DFT results

MoTaSi (Fmmm) by r2SCAN => calculated density 11.10 g/cm^3, ⟨d_NN⟩ 2.561 Å, lattice parameter along the a axis 5.012 Å, b lattice parameter 8.463 Å, cell length c 8.606 Å, avg. NN distance at the Mo site (15 neighbors) 2.964 Å
VCo3Ga2 (Cmmm) by r2SCAN => calculated density 8.666 g/cm^3, ⟨d_NN⟩ 2.435 Å, mean V–neighbor distance (14 nearest neighbors) 2.626 Å
Al₃ZnY₂ (P3m1) by r2SCAN => calculated density 4.312 g/cm^3, ⟨d_NN⟩ 2.762 Å, lattice parameter along the a axis 4.504 Å, cell length c 7.106 Å, avg. NN distance at the Al site (3 neighbors) 2.615 Å
SnCuNi₂ (I4̄m2) by r2SCAN => calculated density 9.593 g/cm^3, ⟨d_NN⟩ 2.633 Å, lattice parameter along the a axis 3.723 Å, cell length c 7.482 Å, avg. NN distance at the Sn site (12 neighbors) 2.637 Å
Al₆AgBa (P4/mmm) by r2SCAN => calculated density 3.917 g/cm^3, ⟨d_NN⟩ 2.764 Å, lattice parameter along the a axis 4.542 Å, cell length c 8.367 Å, avg. NN distance at the Ba site (16 neighbors) 3.534 Å
Ac₄N₂Te₃ (C2/m) by PBEsol => calculated density 7.941 g/cm^3, ⟨d_NN⟩ 2.662 Å, lattice parameter along the a axis 14.69 Å, b lattice parameter 4.382 Å, cell length c 10.03 Å, β angle of the conventional unit cell 121.3 deg
KAs (Cmcm) by r2SCAN => calculated density 2.979 g/cm^3, ⟨d_NN⟩ 2.978 Å, lattice parameter along the a axis 5.120 Å, b lattice parameter 11.63 Å, cell length c 4.271 Å, avg. NN distance at the K site (15 neighbors) 3.827 Å
Zn₄CaS₄Se (R3m) by r2SCAN => calculated density 3.815 g/cm^3, ⟨d_NN⟩ 2.380 Å, lattice parameter along the a axis 3.936 Å, cell length c 49.52 Å, avg. NN distance at the Ca site (4 neighbors) 2.636 Å
CuCd2GaS4 (I-4) by r2SCAN => calculated density 4.647 g/cm^3, ⟨d_NN⟩ 2.359 Å, lattice parameter along the a axis 5.622 Å, cell length c 10.99 Å, avg. NN distance at the Cd site (4 neighbors) 2.545 Å
Al₂InSeS₂ (C2/m) by r²SCAN+D3(BJ) => calculated density 3.494 g/cm^3, ⟨d_NN⟩ 2.378 Å, lattice parameter along the a axis 17.23 Å, b lattice parameter 3.669 Å, cell length c 9.653 Å, β angle of the conventional unit cell 103.8 deg
ordered In₀.₈Al₀.₂Sb₀.₂P₀.₈ (Imm2) by r2SCAN => calculated density 4.620 g/cm^3, ⟨d_NN⟩ 2.510 Å, lattice parameter along the a axis 4.223 Å, b lattice parameter 20.92 Å, cell length c 5.956 Å, mean Sb–neighbor distance (4 nearest neighbors) 2.713 Å
KPS (P2₁/m) by r2SCAN => calculated density 2.075 g/cm^3, ⟨d_NN⟩ 2.405 Å, lattice parameter along the a axis 6.323 Å, b lattice parameter 3.703 Å, cell length c 7.143 Å, β angle of the conventional unit cell 102.2 deg
LuCdNO (Pmma) by r2SCAN => calculated density 8.640 g/cm^3, ⟨d_NN⟩ 2.187 Å, lattice parameter along the a axis 4.834 Å, b lattice parameter 4.005 Å, cell length c 6.301 Å, avg. NN distance at the Cd site (5 neighbors) 2.313 Å
SnMgAs₂ (Pna2₁) by HSE06 => calculated density 4.388 g/cm^3, ⟨d_NN⟩ 2.607 Å, lattice parameter along the a axis 7.371 Å, b lattice parameter 8.599 Å, cell length c 6.995 Å, avg. NN distance at the Sn site (4 neighbors) 2.613 Å
ordered In₀.₈Al₀.₂P (Imm2) by r2SCAN => calculated density 4.329 g/cm^3, ⟨d_NN⟩ 2.480 Å, lattice parameter along the a axis 4.111 Å, b lattice parameter 20.58 Å, cell length c 5.814 Å, avg. NN distance at the P site (4 neighbors) 2.520 Å
HgCd₅S₄Te₂ (P1) by HSE06 => calculated density 5.563 g/cm^3, ⟨d_NN⟩ 2.596 Å, lattice parameter along the a axis 7.472 Å, b lattice parameter 7.472 Å, cell length c 7.489 Å, avg. NN distance at the Hg site (4 neighbors) 2.648 Å
GaSc₂Y₃N₆ (P4/mmm) by HSE06 => calculated density 5.508 g/cm^3, ⟨d_NN⟩ 2.309 Å, lattice parameter along the a axis 3.319 Å, cell length c 13.97 Å, avg. NN distance at the Ga site (6 neighbors) 2.327 Å
antifluorite lithia, uniaxially strained by +1.6% along [110] by PBEsol => calculated density 2.052 g/cm^3, ⟨d_NN⟩ 1.974 Å, minimum first-shell coordination distance d_min of O 1.974 Å, longest O–X distance (X = first-shell neighbor) 2.001 Å, average lateral strain -0.295 % [experiment: unstrained Li2O (Fm-3m): density 2010 kg/m³ (298 K, theoretical density)]
NaCdI3 (C2/m) by rVV10 => calculated density 4.674 g/cm^3, ⟨d_NN⟩ 2.988 Å, b lattice parameter 4.508 Å, avg. NN distance at the Na site (4 neighbors) 3.147 Å
BiAl₂Se (R3̄m) by PBEsol => calculated density 6.317 g/cm^3, ⟨d_NN⟩ 2.792 Å, lattice parameter along the a axis 3.960 Å, cell length c 19.86 Å, avg. NN distance at the Al site (6 neighbors) 2.823 Å
MoW₂Al₃ (P2/m) by r2SCAN => calculated density 9.772 g/cm^3, ⟨d_NN⟩ 2.656 Å, lattice parameter along the a axis 2.710 Å, b lattice parameter 4.549 Å, cell length c 7.545 Å, β angle of the conventional unit cell 95.79 deg
Fe2Cu3 (I4/mmm) by r2SCAN => calculated density 8.559 g/cm^3, ⟨d_NN⟩ 2.521 Å, lattice parameter along the a axis 2.521 Å, cell length c 18.46 Å, avg. NN distance at the Cu site (12 neighbors) 2.548 Å
YZn₂Sr (Fm3̄m) by r2SCAN => calculated density 5.016 g/cm^3, ⟨d_NN⟩ 3.209 Å, lattice parameter along the a axis 7.410 Å, avg. NN distance at the Zn site (8 neighbors) 3.209 Å
Al4N3P (Pmm2) by r2SCAN => calculated density 3.030 g/cm^3, ⟨d_NN⟩ 1.962 Å, lattice parameter along the a axis 3.266 Å, b lattice parameter 6.691 Å, cell length c 4.536 Å, avg. NN distance at the P site (4 neighbors) 2.265 Å
ordered Au₂Sn₀.₅Si₀.₅Bi₂ (Pm) by PBEsol => calculated density 11.70 g/cm^3, ⟨d_NN⟩ 2.701 Å, lattice parameter along the a axis 5.637 Å, b lattice parameter 4.070 Å, cell length c 10.95 Å, β angle of the conventional unit cell 90.57 deg
Ti₂N₂O (Cmc2₁) by r2SCAN => calculated density 2.826 g/cm^3, ⟨d_NN⟩ 1.851 Å, lattice parameter along the a axis 10.06 Å, b lattice parameter 6.021 Å, cell length c 5.421 Å, avg. NN distance at the Ti site (4 neighbors) 1.886 Å
ordered Ti₀.₅Zr₀.₅S₀.₅Se₁.₅ (P3m1) by r²SCAN+rVV10 => calculated density 4.869 g/cm^3, ⟨d_NN⟩ 2.581 Å, lattice parameter along the a axis 3.646 Å, cell length c 12.09 Å, avg. NN distance at the Zr site (6 neighbors) 2.612 Å
Pb₂Cr (I4/mmm) by r2SCAN (remark: not the ground state) => calculated density 9.793 g/cm^3, ⟨d_NN⟩ 3.042 Å, lattice parameter along the a axis 3.402 Å, cell length c 13.66 Å, avg. NN distance at the Pb site (10 neighbors) 3.343 Å
HfCa₄Ba₂O₈ (I4/mmm) by HSE06 => calculated density 4.841 g/cm^3, ⟨d_NN⟩ 2.327 Å, lattice parameter along the a axis 7.092 Å, cell length c 10.11 Å, mean Ba–neighbor distance (6 nearest neighbors) 2.538 Å, mean Ca–neighbor distance (6 nearest neighbors) 2.534 Å
ReSSe (P3̄m1) by r²SCAN+rVV10 => calculated density 8.804 g/cm^3, ⟨d_NN⟩ 2.439 Å, lattice parameter along the a axis 3.120 Å, cell length c 13.30 Å, avg. NN distance at the Re site (6 neighbors) 2.476 Å
ordered Hf₀.₅Zr₁.₅N₂Se (Cm) by HSE06 => calculated density 7.320 g/cm^3, ⟨d_NN⟩ 2.290 Å, lattice parameter along the a axis 14.68 Å, b lattice parameter 3.628 Å, cell length c 6.281 Å, β angle of the conventional unit cell 115.3 deg
AlInHgTe₄ (I4̄) by r2SCAN => calculated density 5.795 g/cm^3, ⟨d_NN⟩ 2.695 Å, lattice parameter along the a axis 6.374 Å, cell length c 12.03 Å, avg. NN distance at the Hg site (4 neighbors) 2.852 Å